DFT results

Task: estimate the revPBE+D3(BJ) result for a free-standing 2D crystal of CaCl₂ (biaxial in-plane strain ε = +1.2%).
Answer: ionization potential (IP) 8.1 eV

Task: estimate the PBEsol result for a free-standing 2D crystal of Bi₃SbTe₆.
Answer: ionization potential (IP) 5.3 eV

Task: estimate the LDA result for a sheet of PtS2.
Answer: ionization potential (IP) 6.5 eV

Q: What does r2SCAN give for a free-standing 2D crystal of SnHgBi₄Te₈ (remark: doubtful)?
A: The ionization potential (IP) is 5.4 eV.

Task: estimate the HSE06@PBE result for a sheet of GaTe.
Answer: ionization potential (IP) 5.7 eV

Task: estimate the PBEsol result for a free-standing 2D crystal of WSSe (remark: doubtful).
Answer: ionization potential (IP) 5.1 eV

Task: estimate the LDA result for a free-standing 2D crystal of ordered SnS₁.₅Se₀.₅.
Answer: ionization potential (IP) 6.3 eV

Q: What does PBE give for a sheet of ScSbSe2Te (remark: doubtful)?
A: The ionization potential (IP) is 4.5 eV.

Q: What does HSE06@PBE give for a sheet of ZrSSe?
A: The ionization potential (IP) is 6.4 eV.

Task: estimate the PBEsol result for a free-standing 2D crystal of ordered Mg₀.₅Cd₀.₅Cl₂ (cell parameters taken from MgZnCl₄).
Answer: ionization potential (IP) 7.7 eV

Task: estimate the HSE06 result for a free-standing 2D crystal of MoSSe (remark: doubtful).
Answer: ionization potential (IP) 6.4 eV

Q: What does AM05 give for a free-standing 2D crystal of Zr₂P₂ClBr (remark: doubtful)?
A: The ionization potential (IP) is 3.9 eV.